Calculated properties

| compound | space group | theory | remark | bulk modulus [GPa] |
|---|---|---|---|---|
| BaCaCu2Si2 | P-3m1 | MACE-MPA-0 (machine-learned potential) | - | 48 |
| Rb2PoCl6 | Fm-3m | DFT (PBEsol) | - | 13 |
| WPd2 | Immm | PET-OMAD-S (machine-learned potential) | - | 249 |
| Sn5Ge4Pb3 | P3m1 | PET-OMAD-S (machine-learned potential) | - | 41 |
| Hf2AuCu | P4/mmm | DFT (PBEsol) | - | 152 |
| Ca2SbI | R-3m | DFT (PBEsol) | - | 28 |
| MgAs2O6 | C2/m | hybrid DFT (HSE06) | - | 53 |
| BaLuPd2P2 | P-3m1 | hybrid DFT (HSE06) | - | 94 |
| YGaCO | R-3m | HSE12 | - | 164 |
| Rb2KTlBr4 | P2/m | DFT (PBEsol) | - | 16 |
| Al2Ga3N3O3 | Pmm2 | MACE-MPA-0 (machine-learned potential) | - | 106 |
| NbV2Au9 | P-3m1 | PET-OMat-S (machine-learned potential) | - | 140 |
| TaSnSe2 | P-6m2 | hybrid DFT (HSE06) | - | 68 |
| RhCu7 | Fm-3m | PET-OMat-S (machine-learned potential) | - | 155 |
| InGa3As3Sb | P3m1 | hybrid DFT (HSE06) | - | 61 |
| YLu5Al2O2 | I4/mmm | DFT (PBEsol) | - | 96 |
| ZrPtS2Te2 | P3m1 | r2SCAN+rVV10 | - | 32 |
| PbGeSi6 | Amm2 | PET-OMat-S (machine-learned potential) | - | 69 |
| CuAl2SeTe3 | P1 | MACE-MPA-0 (machine-learned potential) | - | 25 |
| SrMnRuAs2 | F222 | DFT (PBEsol) | not the ground state | 83 |
| Rb3OI | Pm-3m | PET-MAD-S 1.6 (machine-learned potential) | - | 18 |
| La2Co2SnSi | P4mm | MACE-MPA-0 (machine-learned potential) | - | 58 |
| LaNi2In | R-3m | SevenNet-l3i5 (machine-learned potential) | - | 82 |
| In5Ga2AsSb6 | R3m | PET-OMAD-S (machine-learned potential) | - | 45 |